First-principles data

According to DFT-r2SCAN, Nb₃MoRu₂ (Cmmm, orthorhombic) has an average DOS within approximately ±0.2 eV of the Fermi level of 0.679 states/eV per atom.
At the DFT-PBEsol level, CuAgZnSnS₄ (P2₁, monoclinic) shows an E_f of -0.40 eV per atom.
At the DFT-HSE06 level, InGa₄ScN₆ (Pmm2, orthorhombic) shows an average volume per atom of 12.5 Å³ per atom.
According to DFT-PBEsol, the (1 1 0) surface plane of TiFeCuAl (F-43m, cubic) (12.4 Å thin film) has a surface energy of 2.13 J/m2.
According to DFT-r2SCAN, In3La2YGa3 (Amm2) has an average DOS within approximately ±0.4 eV of the Fermi level of 0.531 states/eV per atom and an excess enthalpy over a mechanical mixture of P-62m InYGa and P-62m InLaGa of 3.648 meV per atom.
According to DD-PBE0, Br substituting for O (Br_O) in calcium oxide (on 1 of 16 sublattice sites) has a calculated widest gap in the density of states around EF of 5.516 eV and a calculated energy gap between occupied and unoccupied states of 0.000 eV. Experiment gives undoped CaO (Fm-3m) a band gap of 7.0 eV.
According to DFT-r2SCAN, a neutral Te interstitial (Teᵢ) in Cd₆SSe₂Te₃ (Pmm2, orthorhombic) (24-atom supercell, referenced to the pure elements) has a defect formation energy of 1.64 eV.
According to HISS, copper aluminum ditelluride (Pm, monoclinic) has a calculated energy band gap of 1.67 eV. As measured, CuAlTe2 (chalcopyrite, I-42d) has a band gap of 2.06 eV (300 K).
At the r2SCAN+SOC level, a neutral Ti interstitial (Tiᵢ) in Sc₁₄HfTi (Amm2, orthorhombic) (32-atom simulation cell) shows an average DOS within approximately ±0.4 eV of the Fermi level of 1.395 states/eV per atom.
According to DFT-HSE06, Ir substituting for Sc (Ir_Sc) (site 1 of 2) in Y₃ScO₆ (R-3, rhombohedral) (on 1 of 4 sublattice sites) (remark: doubtful: it includes the strain energy of another functional's geometry) has a ΔE_sub of 7.67 eV.
According to DFT (LDA), a (110) film of Ni3InAl2 (about 8 Å thick (on the ordered crystal's own axes), with Ga for the outermost Al) has a vacuum work function of 4.90 eV.
At the DFT-r2SCAN level, the (11-20) surface of CaYSeS (R3m) (4.0 Å film) shows a surface energy of 0.96 J/m2.